Within DFT-PBEsol, MnAl6Ge2 (P-62m) is found to have a calculated density of 4.244 g/cm3, a mean nearest-neighbour (NN) spacing of 2.510 Å, an a of 6.878 Å, a unit-cell parameter c of 3.458 Å and a ⟨dNN⟩ (Ge site, 9-fold coordination) of 2.730 Å.
trigonal Ga₃B₅N₅As₃ (P3m1) was studied in SevenNet-l3i5 (machine-learned potential) (remark: doubtful: it includes the strain energy of another functional's geometry), where its enthalpy of formation equals 0.14 eV atom⁻¹.
InCuS (R-3m) was studied in N12, where its V/N equals 22.1 Å3/atom.
Within optB88-vdW, 2H-TaS₂ ((0001) biaxial strain, ε = -0.5%) is found to have an average DOS within approximately ±0.2 eV of the Fermi level of 0.802 states/eV per atom, a strain energy of 0.730 meV per atom and an average of the two in-plane principal stresses (tension taken as positive) of -1.351 GPa.
monoclinic SrCu₂Se₂ (C2/c) was studied in DFT (r2SCAN) (remark: doubtful), where its reciprocal of the direction-averaged inverse hole effective mass equals 0.553 m_0.
Within DFT-PBEsol, tetragonal AsSO (I4/mmm) is found to have a V/N of 14.7 Å3/atom.
monoclinic W₄S₄Te₃Se (Cm) (-2.4% axial strain in the [010] direction) was studied in r2SCAN+D3(BJ), where its V/N equals 20.6 Å3/atom.
Within DFT (r2SCAN), tetragonal CuNb₂Sb₃ (P-4m2) is found to have an enthalpy of formation of -0.22 eV atom⁻¹.
rhombohedral Zr₅Al₂B₃ (R-3m) was studied in r2SCAN+D3(BJ)-ATM, where its V/N equals 17.8 Å3/atom.
Experiment gives ZnSiO3 (phase not stated) a formation enthalpy of -1260 kJ/mol (298 K). Within SevenNet-0 (machine-learned potential), rhombohedral ZnSiO₃ (R3c) is found to have an enthalpy of formation of -2.03 eV atom⁻¹.
Within GLLB-SC, tetragonal MgScAlTe₄ (I-4) (+0.5% axial strain in the [110] direction) is found to have an average electron effective mass of 0.56 m_0.
tetragonal LiBiO₂ (P4/nmm) was studied in DFT (LDA), where its reciprocal of the direction-averaged inverse hole effective mass equals 0.263 m_0 and its median optical transition energy equals 3.927 eV.
Within MACE-MPA-0 (machine-learned potential), LiZrCoSi (P42/mmc) is found to have a V/N of 13.5 Å3/atom.
orthorhombic SrPd₅Ga₂ (Immm) ((100) biaxial strain, ε = -2.4%) was studied in DFT (r2SCAN), where its average DOS within approximately ±0.2 eV of the Fermi level equals 0.271 states/eV per atom, its strain energy equals 12.48 meV per atom and its average of the two in-plane principal stresses (tension taken as positive) equals -4.812 GPa.
Rb2Si2Se5 (C2/c) (-3.6% biaxial strain in the (001) plane) was studied in DFT (r2SCAN), where its maximum first-shell bond length around silicon equals 2.320 Å and its out-of-plane strain normal to (001) equals 2.446 %.
Within DFT (r2SCAN), tetragonal Ta₇Co (I4/mmm) is found to have an average DOS within approximately ±0.2 eV of the Fermi level of 0.752 states/eV per atom, a spin polarization near the Fermi level of -4.19 % and a maximum local spin moment of 1.410 μB.
monoclinic Lu₂Br₅ (P2₁/m) (+3% axial strain in the [010] direction) was studied in rVV10, where its calculated electronic band gap equals 0.00 eV.
tetragonal Cu₅Al₂ (I4/mmm) (P = 2.5 GPa) was studied in AM05, where its average DOS within approximately ±0.2 eV of the Fermi level equals 0.259 states/eV per atom.
VPt4Ge3 (I4/mmm) was studied in SCAN (remark: doubtful), where its V/N equals 15.1 Å3/atom.
Within r2SCAN+D3(BJ)-ATM, ScPtAuAl (F-43m) is found to have a V/N of 16.6 Å3/atom.
monoclinic C₁₀H₈I₂N₂Pt (C2/c) (P = 6 GPa) was studied in HSE03 (remark: doubtful), where its reciprocal of the direction-averaged inverse hole effective mass equals 1.713 m_0.
tetragonal Co₃Pt (I4/mmm) was studied in DFT-PBEsol, where its V/N equals 11.7 Å3/atom.
triclinic BaCaHgP₂ (P1) (P1 ordering, 64% unlike pairs) was studied in DFT-PBEsol, where its E − E(Cmc21 ordering) equals 72.73 meV per atom.
Within rVV10, monoclinic C₅H₁₀N₂O₅ (C2/c) (P = 1.5 GPa) (remark: doubtful) is found to have an average electron effective mass of 6.08 m_0.